r2SCAN gives the potassium copper niobium sulfide KCu₂NbS₄ (space group #40) (remark: without LO-TO splitting) a maximum zone-center phonon frequency (no LO-TO splitting) of 445 cm^-1. r²SCAN+U and HSE06 gives the titanium vanadium oxide TiVO₃ (space group #161) (remark: signs depend on the cell's orientation) a piezoelectric strain coefficient d15 of -26.1 pC/N, a piezoelectric strain coefficient d22 of -3.0 pC/N, a piezoelectric strain coefficient d31 of -1.7 pC/N and a piezoelectric strain coefficient d33 of -5.6 pC/N. r²SCAN + spin-orbit coupling predicts that electrons in zinc tantalum oxide Zn₃Ta₂O₈ (space group #15) has a S at carrier concentration 1e+18 cm⁻³ and T = 900 K of -704 μV K⁻¹, a S at carrier concentration 1e+19 cm⁻³ and T = 900 K of -506 μV K⁻¹, a S at carrier concentration 1e+20 cm⁻³ and T = 900 K of -314 μV K⁻¹ and a S at carrier concentration 1e+21 cm⁻³ and T = 900 K of -147 μV K⁻¹. r2SCAN gives the sodium gold oxide Na₃AuO₂ (space group #136) a gravimetric heat capacity at constant volume (298 K) of 0.437 J g⁻¹ K⁻¹. r2SCAN gives the yttrium silver selenide YAgSe₂ (space group #19) an average volume per atom of 24.9 Å^3/atom. r²SCAN+rVV10 predicts that GeP₂S₆ (space group #146) (T/K = 600) has a frequency below which phonons contribute 50% of κL of 53 cm^-1 and a frequency below which phonons contribute 90% of κL of 88 cm^-1. r2SCAN gives SnGe₂Si (space group #122) a largest squared electromechanical coupling factor for thickness-shear vibration of 0.0 %, a maximum e31,f of 0.04 C/m² and a maximum energy harvesting figure of merit of 0 GPa. r²SCAN+rVV10 predicts that Rb₂P₂S₆ (space group #71) (T/K = 300) has a frequency at 50% cumulative lattice thermal conductivity for 100 nm grains of 42 cm^-1 and a frequency at 90% cumulative lattice thermal conductivity for 100 nm grains of 305 cm^-1.